DFT results

When orthorhombic Ta$_{2}$AsP [Imm2] is calculated with GGA-PBE, the B$_{0}$ is 190 GPa.

When tetragonal CdMgO$_{2}$ [P4/mmm] is calculated with CHGNet 0.3.0 (machine-learned potential), the B$_{0}$ is 146 GPa.

We ran PET-OMat-S (machine-learned potential) on orthorhombic Na$_{3}$SbSe$_{2}$S$_{2}$ [Fmm2] and found that its B$_{0}$ is 17 GPa.

We ran PET-MAD-S 1.6 (machine-learned potential) on rhombohedral Al$_{2}$CS [R3m] and found that its B$_{0}$ is 97 GPa.

We ran EAM (force field) on monoclinic CuCo [C2/m] and found that its B$_{0}$ is 140 GPa.

We ran SevenNet-0+D3(BJ) (machine-learned potential) on orthorhombic SnGeO$_{4}$ [Pmmm] and found that its B$_{0}$ is 200 GPa.

When monoclinic Al$_{2}$Ga$_{2}$InPAs$_{4}$ [Cm] is calculated with PET-OMAD-S (machine-learned potential), the B$_{0}$ is 65 GPa.

We ran PET-OMAD-S (machine-learned potential) on cubic SnSi$_{7}$ [P$\bar{4}$3m] and found that its B$_{0}$ is 80 GPa.

When In2GaPAs2 [P3m1] is calculated with MACE-MPA-0 (machine-learned potential), the B$_{0}$ is 58 GPa.

When orthorhombic NiRuSi$_{2}$ [Pmn2$_{1}$] is calculated with MACE-MPA-0 (machine-learned potential), the B$_{0}$ is 190 GPa.

When orthorhombic ZrSn$_{2}$GeSi$_{4}$O$_{16}$ [Fmmm] is calculated with MACE-MPA-0 (machine-learned potential), the B$_{0}$ is 214 GPa.

We ran GGA-PBE on orthorhombic ZnCd$_{2}$MgS$_{4}$ [Amm2] and found that its B$_{0}$ is 53 GPa.

We ran SevenNet-0 (machine-learned potential) on rhombohedral NbTaLiNaO$_{6}$ [R3] and found that its B$_{0}$ is 68 GPa.

We ran rigid-ion Morse (force field) on Mg2Ge3O8 [C2/m] and found that its B$_{0}$ is 160 GPa.

When monoclinic CuAg$_{2}$Ir$_{9}$ [Pm] is calculated with SevenNet-l3i5 (machine-learned potential), the B$_{0}$ is 232 GPa.

When trigonal Cd$_{2}$STe [P3m1] is calculated with GGA-PBEsol, the B$_{0}$ is 48 GPa.